First-principles data

With transition-state theory on optB88-vdW//r²SCAN+rVV10, we obtain for the reaction Hf(NEtMe)4 → Hf(NEtMe)3* + NEtMe* (with further changes of bonds; Hf(NEtMe)4 = tetrakis(ethylmethylamido)hafnium) on hydroxylated m-HfO$_2$(-111) (2.3 terminal OH/nm², 2.3 bridging OH/nm²) (1.31 nm² supercell, gas pressure 10 Pa) (remark: r2SCAN+rVV10 missed its lab check on sticking probabilities; crowded by its periodic images; other bonds change too; the product can fall back, so it assumes a further step that takes 1 s; with estimated vibrations) a log10 of the net rate per site in s⁻¹ at 150 °C, for this reaction in the absence of competing ones of 4.0, a log10 of the net rate per site in s⁻¹ at 250 °C, for this reaction in the absence of competing ones of 4.0, a log10 of the net rate per site in s⁻¹ at 350 °C, for this reaction in the absence of competing ones of 2.5 and a log10 of the net rate per site in s⁻¹ at 450 °C, for this reaction in the absence of competing ones of 0.1.

Calculations on the reaction O-[C3H9Si]* + SiH(NMe2)3 → O-SiH(NMe2)2* + [C3H9Si]NMe2 (SiH(NMe2)3 = tris(dimethylamino)silane) at a full inhibitor layer of (dimethylamino)trimethylsilane (bound by SiMe3(NMe2) + H* → SiC3H9* + C2H7N; 0.7 per nm²) on methylated amorphous SiO$_2$ with 2.8 Si-CH$_3$/nm² and 1.4 OH/nm² (model of SiOCH) (lateral cell area: 1.45 nm²) with ωB97M-V//r²SCAN+rVV10 (remark: not checked against measurements; one patch of a glass that a learned potential made; the slab may have a lower form) yield a ΔE$_r$ for forming the adsorbed products from the non-interacting reactants of -0.50 eV and a reaction energy from the separated reactants to the separated products of -0.12 eV.

Calculations on H2O adsorbed on a full inhibitor layer of benzenethiol (bound by PhSH → C6H5S* + ½ H2; 2.0 per nm²) on pristine W(110) (1.48 nm² supercell, gas pressure 10 Pa) with transition-state theory on optB88-vdW//r²SCAN+rVV10 (remark: r2SCAN+rVV10 missed its lab check on layers' densities and losses) yield a log10(equilibrium coverage) of the molecularly adsorbed species at 250 °C, as a fraction of sites and with reactions neglected of -7.8.

Calculations on the reaction [C2H3O2]* + MoF6 → F* + [C2H3O2]MoF5* at a full inhibitor layer of acetic acid (bound by AcOH → C2H3O2* + ½ H2; 5.6 per nm²) on pristine TiN(100) (1.78 nm² supercell, gas pressure 10 Pa) with transition-state theory on rev-vdW-DF2//r²SCAN+rVV10 (remark: not checked against measurements; each molecule is taken to wait as the bound ion; from a constrained structure, not a true saddle; its electronic state is in doubt; the adsorbed precursor is ionized, so this holds only at about one per cell; with estimated vibrations) yield a lg(k/s⁻¹) for the reaction starting from the adsorbed state, 400 °C of 3.7.

Calculations on the reaction Ru(tmm)(CO)3 → C7H5O3Ru* + H* (by C-H scission; Ru(tmm)(CO)3 = tricarbonyl(trimethylenemethane)ruthenium) at a full inhibitor layer of dichlorodimethylsilane (bound by SiMe2Cl2 → SiC2H5Cl2* + ½ H2; 2.5 per nm²) on pristine Ru(0001) (1.57 nm² supercell, gas pressure 10 Pa) with transition-state theory on r²SCAN+rVV10 (remark: not checked against measurements; a higher saddle may lie on the way; an unconfirmed saddle; may include the layer's own decomposition; other bonds change too; the true top may be higher; with estimated vibrations) yield a log10 of the reactive sticking probability at 250 °C of 0.0.